Task: estimate the transition-state theory on ωB97M-V//r²SCAN+rVV10 result for the reaction N-H* + HfCl4 → N-HfCl3* + HCl at a full inhibitor layer of butanethiol (bound by BuSH + NH2* → C4H9S* + NH3; 3.4 per nm²), less one molecule per cell, on silicon (100)-(2×1) surface in which every dimer carries one NH2 group and one hydrogen atom (NH2 always on the same side of the row) (cell footprint 1.18 nm², gas pressure set to 10 Pa) (remark: not checked against measurements; from a constrained structure, not a true saddle; with estimated vibrations).
Answer: log10(net TOF / s⁻¹) at 150 °C, without competing reactions -5.1, log10(net TOF / s⁻¹) at 250 °C, without competing reactions -1.4 and log10(net TOF / s⁻¹) at 350 °C, without competing reactions -0.3

Task: estimate the r²SCAN+rVV10 result for the reaction Rh(acac)3 → Rh(acac)2* + acac* (Rh(acac)3 = tris(acetylacetonato)rhodium) on clean Ru(0001) (A = 1.57 nm² per cell) (remark: this method missed its lab check on barriers; from a constrained structure, not a true saddle).
Answer: apparent barrier (transition state vs. separated reactants) -3.46 eV

Task: estimate the transition-state theory on optB88-vdW//r²SCAN+rVV10 result for the reaction C4H7O* → C3H7* + CO* at a full inhibitor layer of butanal (bound by butanal → C4H7O* + ½ H2; 6.1 per nm²) on clean Co(0001) (A = 1.47 nm² per cell) (remark: r2SCAN+rVV10 missed its lab check on layers' densities and losses; the products may lie far above their lowest places; with estimated vibrations).
Answer: log10(k_rev/s⁻¹) at 250 °C 5.8

Q: What does RPBE//r²SCAN+rVV10 give for the reaction Ru(dmbd)(CO)3 → RuC9H10O3* (in which its C bonds to the surface's N; Ru(dmbd)(CO)3 = tricarbonyl(2,3-dimethylbutadiene)ruthenium) on bare cubic TaN(100), distorted (1.54 nm² cell) (remark: r2SCAN+rVV10 missed its lab check on barriers; a structure isn't fully relaxed; includes a rearrangement of the surface; its electronic state is in doubt; the adsorbed molecule has a nearly broken bond; the ideal slab's distortion is peculiar to this cell)?
A: The activation barrier relative to the adsorbed state is 1.29 eV.

Task: estimate the transition-state theory on r²SCAN+rVV10 result for tricarbonyl(1,3-cyclohexadiene)ruthenium adsorbed on a full inhibitor layer of aniline (bound by aniline → C6H6N* + ½ H2; 4.5 per nm²), less one molecule per cell, on bare TiN(100) slab (cell footprint 1.78 nm², gas pressure set to 10 Pa) (remark: not checked against measurements; with estimated vibrations).
Answer: log10 of the fractional coverage of physisorbed or chemisorbed intact molecules in equilibrium with the gas at 250 °C, not counting reactions -9.3

Task: estimate the r²SCAN+rVV10 result for the reaction O-H* + Ru(acac)2(CO)2 → O-Ru(acac)(CO)2* + Hacac (Ru(acac)2(CO)2 = bis(acetylacetonato)dicarbonylruthenium) on amorphous Al2O3 with 7.2×10¹⁴ OH/cm² (A = 2.22 nm² per cell) (remark: not checked against measurements; one patch of a glass that a learned potential made; the slab has a lower form).
Answer: reaction energy from the separated reactants to the adsorbed products -0.65 eV, net reaction energy with reactants and products at infinite separation 0.96 eV and E_des of the gaseous product 1.61 eV

Q: What does transition-state theory on optB88-vdW//r²SCAN+rVV10 give for the reaction Ru(tmm)(CO)3 → Ru(CO)3* + tmm* (Ru(tmm)(CO)3 = tricarbonyl(trimethylenemethane)ruthenium) at a full inhibitor layer of butanoic acid (bound by nPrCOOH → C4H7O2* + ½ H2; 6.1 per nm²), less one molecule per cell, on clean Cu(111) (cell footprint 1.48 nm², gas pressure set to 10 Pa) (remark: not checked against measurements; an unconfirmed saddle; the inhibitors move aside, over an unknown barrier; with estimated vibrations)?
A: The Arrhenius activation energy referenced to the adsorbed state at 250 °C is 2.31 eV, the log10 of the forward rate constant from the adsorbed state (s⁻¹) at 250 °C is -9.0, the log10(k_rev/s⁻¹) at 250 °C is 6.2 and the log10 of the forward rate per site in s⁻¹ at 250 °C, ignoring the reverse reaction is -18.2.

Task: estimate the transition-state theory on HSE06-D3(BJ)//r²SCAN+rVV10 result for MoO2Cl2 adsorbed on a full inhibitor layer of aniline (bound by aniline → C6H6N* + H*; 1.7 per nm²) on bare amorphous HfO2 surface (cell footprint 1.19 nm², gas pressure set to 10 Pa) (remark: not checked against measurements; one patch of a glass that a learned potential made; with estimated vibrations).
Answer: log10 of the fractional coverage of physisorbed or chemisorbed intact molecules in equilibrium with the gas at 400 °C, not counting reactions -0.4